Task: estimate the r²SCAN + harmonic transition-state theory result for Br migration by the interstitial mechanism in CoSi (space group P213) (on the way Br takes a site of Co and pushes that atom out, under 1 bar each of HBr and H2, as if the solution stayed dilute and no compound formed) (remark: not checked against measurements; the small cell strains the interstitial, raising its energy; the small cell strains the saddle, raising its energy; one saddle of the network is mostly a move of host atoms, with an assumed prefactor; an unconverged hop may be higher).
Answer: log10 of the permeability in atoms/(m s) (100 °C) -155.1, log10 of the permeability in atoms/(m s) (400 °C) -78.7 and log10 of the permeability in atoms/(m s) (800 °C) -43.3

Q: What does DFT (r2SCAN) give for an O atom (bonded to 2 Ga and 1 Zn; 3.64 Å from the defect) at an O vacancy (charge 0; the missing O was bonded to 4 Zn; nearest metals Zn at 1.4 Å, Zn at 1.4 Å, Zn at 1.7 Å, Zn at 3.1 Å and Zn at 3.4 Å) in amorphous Ga-Zn oxide (Ga:Zn = 1:2) (remark: such values missed their lab check; a learned potential made the glass; the sign means little, as η is near 1)?
A: The quadrupole coupling C_Q of ¹⁷O is -4.43 MHz and the field-gradient asymmetry η is 0.95.

Task: estimate the binary-encounter-Bethe (BEB) theory on G0W0 levels//ωB97X-D3(BJ) result for gaseous InF3(OMe2) (name: (dimethyl ether)trifluoroindium) (remark: not checked against measurements).
Answer: total electron-impact ionization cross section at 15 eV 0.512 Å², total electron-impact ionization cross section at 20 eV 3.00 Å², total electron-impact ionization cross section at 30 eV 7.49 Å², total electron-impact ionization cross section at 50 eV 12.3 Å², total electron-impact ionization cross section at 70 eV 14.1 Å² and total electron-impact ionization cross section at 100 eV 14.7 Å²

Task: estimate the r²SCAN on HSE06 geometries result for Pd on Sn's site in rutile SnO2 (space group P42/mnm) (charge +1, spin 1/2, about C2v symmetry, nucleus: Sn with 6 O at 2.06 to 2.13 Å, 4.84 Å from the atom with the most spin) (remark: the isotropic part lacks core polarization).
Answer: isotropic ¹¹⁹Sn hyperfine coupling a 5.54 MHz and axial ¹¹⁹Sn hyperfine coupling b (A∥ = a + 2b) 0.14 MHz

Q: What does DFT (r2SCAN) give for a Zn atom (bonded to 5 O; 3.76 Å from the defect) at an O vacancy with one H 2.0 Å away (charge -1; as H on metal; the missing O was bonded to 3 In; the metals nearest to the vacant site are In at 1.7 Å, In at 1.7 Å, In at 2.2 Å, Ga at 3.6 Å and Ga at 3.6 Å) in amorphous In-Ga-Zn oxide (In:Ga:Zn = 3:1:2) (remark: not checked against measurements; a learned potential made the glass; metals trap two of the electrons, and in HSE06 such forms are almost never as stable as charge +1; without the cell's charged background, about 0.2 eV higher per unit of positive charge; with the core hole its sign may differ)?
A: The initial-state Zn 1s binding-energy shift (relative to its element's mean in the defect-free film) is -0.48 eV and the initial-state Zn 1s binding-energy shift (relative to the same atom without the defect) is -0.05 eV.

Q: What does a mean-field microkinetic model on RPBE//rev-vdW-DF2 (worse than guessing on published processes) give for thermal ALD of MoSi2 on Mo/Si-terminated tetragonal MoSi2(110) from MoO2Cl2, then SiH3Cl (doses: 10 Pa for 2 s then 100 Pa for 10 s, with 5 s purges) (remark: this model missed its lab check; some by-products' volatility is assumed; no growth of MoSi2, with solid SiO2 favoured; that may be false, as this functional puts deposition too far uphill; the cycles swing, perhaps falsely, and their mean is taken)?
A: The net Mo growth per cycle (400 °C) is 0.029 atoms/nm² and the net Si growth per cycle (400 °C) is 0.057 atoms/nm².

Q: What does rev-vdW-DF2//r²SCAN+rVV10 give for the reaction O-H* + O-InMe(dmp)* → (O)2In(dmp)* + CH4 (later ligand exchange; following O-H* + InMe2(dmp) → O-InMe(dmp)* + CH4; the grafted In is bonded to one O and one OH of the surface; dmp = 3-dimethylaminopropyl) on hydroxylated bixbyite In2O3(111), with 3.4 bridging OH per nm² (1.78 nm² cell) (remark: not checked against measurements)?
A: The reaction energy (to the separated products, at the best site found) is 0.21 eV.

Q: What does HSE06-D3(BJ)//r²SCAN+rVV10 give for the etch step (*O)3SiF + HF(g) + HF(g) → (*O)2SiF2 + *OH + HF(g) (HF breaking the Si-O back bond, with a second HF as the proton's relay) on α-cristobalite SiO2(101) with 4.9 × 10¹⁴ NH2 cm⁻² (in-plane cell area of 1.63 nm²) (remark: not checked against measurements; the surface is metastable, as it has a lower form)?
A: The co-adsorption energy of both molecules before reaction (negative if bound) is -1.25 eV, the reaction energy (from the separated reactants to the separated products) is 0.31 eV, the reaction energy (from the separated reactants to the separated products, at the best site found) is -0.37 eV and the reaction energy (from the separated reactants to the adsorbed products, before desorption) is -0.25 eV.

Task: estimate the DFT (r2SCAN) result for an O atom (bonded to 2 In and 2 Zn; to 1 In and 2 Zn without the defect; 3.86 Å from the defect) at an O vacancy holding two H (charge +2; as one H on metal and a hydroxyl; the missing O was bonded to 3 In; nearest metals In at 1.9 Å, In at 2.3 Å, In at 2.7 Å, Zn at 3.3 Å and Zn at 3.4 Å) in amorphous InZnO_x (In/Zn = 1/1) (remark: such values missed their lab check; a learned potential made the glass; includes a lasting rearrangement of the glass; the sign means little, as η is near 1).
Answer: quadrupole coupling C_Q of ¹⁷O 2.41 MHz and field-gradient asymmetry η 0.98

Task: estimate the HSE06+D3(BJ)//r²SCAN+rVV10 result for an adsorbed rhenium cluster of 6 atoms on clean monoclinic HfO2(-111) (minimum-energy configuration found, non-reacted with the surface) (remark: the same calculation in r2SCAN+rVV10 missed its lab check).
Answer: binding energy per atom against free atoms (positive if bound) 4.66 eV

Task: estimate the PW6B95-D3(BJ)//ωB97X-D3(BJ) result for the gas-phase protolysis Ti(CH3O)F3 + CH3OH → Ti(CH3O)2F2 + HF (remark: the same calculation in ωB97M-V missed its lab check on activation energies; the saddle lies below the separated products).
Answer: activation enthalpy at 298 K (from separated reactants, singlet path) 21.5 kJ/mol

Q: What does HSE06 on r²SCAN geometries give for an O atom (bonded to 2 Ga and 2 Zn; 3.93 Å from the defect) at interstitial H (charge +1; as a hydroxyl; nearest metals In at 2.5 Å, Zn at 2.5 Å, Zn at 2.5 Å, Ga at 2.8 Å and Zn at 3.1 Å) in amorphous InGaZnO4 (remark: such values missed their lab check; a learned potential made the glass)?
A: The quadrupole coupling C_Q of ¹⁷O is 4.16 MHz.

Q: What does ωB97M-V//ωB97X-D3(BJ) give for the reactant-side complex (gas-phase ligand exchange, SiH3OCH3 + AlH3 → SiH4 + AlH2(CH3O)) (2S+1 = 1) (remark: not checked against measurements)?
A: The enthalpy at 298 K relative to the separated reactants is -87.9 kJ/mol.

Task: estimate the BEEF-vdW on rev-vdW-DF2 geometries result for an ordered monolayer of the alkyne C8H6 (R-C≡CH → RCC* + ½ H2, R = phenyl) on Co(0001) (clean surface) (remark: not checked against measurements; a small difference, which magnifies errors).
Answer: reaction energy per added molecule (on going from 3.17 to 3.81 per nm², negative if favourable) -1.6 eV and reaction energy per added molecule (on going from 3.81 to 4.76 per nm², negative if favourable) -1.1 eV

Q: What does ωB97M-V/SMD//B3LYP-D4 with 12 explicit outer waters give for [Sc(H3SiO4)(OH)(H2O)4]⁺(aq) (octahedral, singlet, ligand bound by 1 O, protonated at O ×3; ligand, in any protonation state: silicate)?
A: The total intrinsic atomic orbital charge on the outer waters is 0.54 e.

Task: estimate the PBE0-D3(BJ)/SMD//B3LYP-D4 result for GeH2(OH)-GeH3 as a germanium cluster model, Ge-Ge bond oxidized by H2O2(aq) with F⁻(aq) (3 additional explicit waters, 1 M preassociated etchant, alternative (not the lowest) path, multistep oxidation) (remark: this method missed its lab check; rough, as a constrained structure stands in for a saddle; ωB97M-V's barriers for Ge and SiGe are far above those from measured etch rates).
Answer: Gibbs energy barrier at 25 °C (largest rise from the reactants or any minimum reached first) 123.2 kJ/mol

Task: estimate the DD-RSH-CAM result for a Pd dopant on a Sc site in ordered Sc0.125Al0.875N (space group Cm, monoclinic) (alloy with ordered site occupancies).
Answer: distance from the Pd atom to its nearest neighbour, N (charge 0) 2.06 Å, displacement of the Pd atom from the lattice site (charge 0) 0.05 Å, distance from the Pd atom to its nearest neighbour, N (charge -1) 2.11 Å, displacement of the Pd atom from the lattice site (charge -1) 0.07 Å, distance from the Pd atom to its nearest neighbour, N (charge -2) 2.15 Å and displacement of the Pd atom from the lattice site (charge -2) 0.34 Å

Task: estimate the r²SCAN-D4//ωB97X-D3(BJ) result for the gas-phase protolysis MoO2Cl2 + PH3 → MoO2(PH2)Cl + HCl (remark: the same calculation in ωB97M-V missed its lab check on activation energies).
Answer: activation enthalpy at 298 K (from separated reactants, singlet path) 107.6 kJ/mol

Task: estimate the r²SCAN-D4//ωB97X-D3(BJ) result for the gas-phase protolysis Pt(CH3)2(cod) + (CH3)2NNH2 → Pt(CH3N(CH3)NH)(CH3)(cod) + CH4 (cod: 1,5-cyclooctadiene) (remark: the same calculation in ωB97M-V missed its lab check on activation energies).
Answer: activation enthalpy at 298 K (from separated reactants, singlet path) 119.9 kJ/mol

Q: What does hybrid DFT (HSE06) give for N-vacancy defect near the interface between Si3N4 and Si(111) (a-Si3N4 side, 0.8 Å from interface 1, site with 3 Si nearest neighbors) (remark: one site in one model; shallow levels aren't counted)?
A: The stable charge across the gap of Si is 1 e.

Task: estimate the rev-vdW-DF2 result for the reaction Cu(iPr-amd)* + H* → Cu* + HiPr-amd* on Al/Cu-terminated η2-CuAl(001) (axes b < c < a) (HiPr-amd: N,N'-diisopropylacetamidine, iPr-amd: N,N'-diisopropylacetamidinate).
Answer: Cu-N distance in the transition state (breaking bond) 2.07 Å, N-H distance in the transition state (forming bond) 1.41 Å, magnitude of the transition state's imaginary frequency (rigid slab) 1207 cm-1, net Bader charge on the adsorbate in the transition state -0.98 e and zero-point correction to the forward barrier -0.04 eV

Q: What does DFT (r2SCAN) give for NaCl (space group Fm-3m) (in shear on (111) along [11-2], other stresses relaxed) (remark: past the first instability in r2SCAN)?
A: The distance between the Na-Cl neighbours that the load stretches most (at 28% shear strain) is 3.053 Å, the distance between the Na-Cl neighbours that the load stretches most (at 31.5% shear strain) is 3.101 Å, the distance between the Na-Cl neighbours that the load stretches most (at 35% shear strain) is 3.150 Å, the distance between the Na-Cl neighbours that the load stretches most (at 38.5% shear strain) is 3.202 Å, the distance between the Na-Cl neighbours that the load stretches most (at 42% shear strain) is 3.257 Å and the distance between the Na-Cl neighbours that the load stretches most (at 45.5% shear strain) is 3.315 Å.

Q: What does hybrid DFT (HSE06) give for a Hg dopant on an Al site in α-aluminium oxide (defect charge 0, electron spin 1/2, point symmetry ~C1)?
A: The net spin on all the Al atoms is -0.01 electrons, the net spin on all the Hg atoms is 0.24 electrons and the net spin on all the O atoms is 0.77 electrons.

Q: What does hybrid DFT (HSE06) give for a Si dopant on a Ga site paired with interstitial H in zinc blende gallium(III) phosphide (space group F-43m, cubic) (charge +1, spin 1/2, about C3v symmetry, nucleus: H with 1 P at 1.62 Å and 1 Si at 1.63 Å, part of the defect, 1.62 Å from the atom with the most spin) (remark: this charge is never the stable one)?
A: The principal ¹H hyperfine value (smallest in size) is -18.0 MHz, the principal ¹H hyperfine value (middle in size) is -100 MHz and the principal ¹H hyperfine value (largest in size) is -100 MHz.